Simulation summary

With r2SCAN, we obtain for Hf2Al [P63/mmc] an electronic density of states near the Fermi level (within about 0.2 eV) of 0.806 states/eV per atom.
With PBEsol, we obtain for potassium metagallate (KGaO₂) [I4̄2d] a frequency of the lowest Γ-point optical mode (negative values denote imaginary frequencies) of 101.1 1/cm, an average high-frequency dielectric constant of 3.184, a directionally averaged long-wavelength refractive index of 1.784 and a birefringence n_∥ − n_⊥ relative to the optic axis of -0.024.
With PET-OMAD-S (machine-learned potential), we obtain for ZrTa₂AlC₂ [P6₃/mmc] a polycrystalline shear modulus in the Voigt-Reuss-Hill approximation of 122.0 GPa, a VRH Young's modulus of 299.8 GPa, a c11 of 327.2 GPa, a c12 of 99.19 GPa, a c13 of 122.0 GPa and a c33 of 316.3 GPa.
With HSE06, we obtain for ZnSnTe2 [R-3m] a ΔE_f of -0.26 eV atom⁻¹.